Simulation summary

Within PBE+D3(BJ), a sheet of Sb2SeTe2 is found to have a computed band gap E_g of 0.63 eV.
Within PBE, spinel CoNi2S4 in Fd-3m (+2.4% biaxial strain in the (001) plane, other dimensions held) is found to have a computed band gap E_g of 0.00 eV. Experiment gives unstrained CoNi2S4 (spinel, Fd-3m) a band gap of 0 eV (metallic, no gap).
Within rVV10, AuInB₂C₂ in P3̄m1 (at the lattice parameters of InHgB₂C₂) is found to have a computed band gap E_g of 0.00 eV.
Within HSE06@PBE, AgTlI2 in I4/mcm (+0.5% biaxial strain in the (001) plane) is found to have a computed band gap E_g of 1.81 eV.
NbLuC₂ in R3̄m was studied in PBE, where its computed band gap E_g equals 0.00 eV.
SnTiCd₂O₆ in R3 (ε_biax = +1% in the (0001) plane) was studied in PBEsol, where its computed band gap E_g equals 2.06 eV.
SiSn in Pmma (-3% uniaxial strain along [010]) was studied in LDA, where its computed band gap E_g equals 0.00 eV.
Within PBE0@PBE, SnSi5 in Imm2 (at 1 GPa) is found to have a computed band gap E_g of 1.47 eV.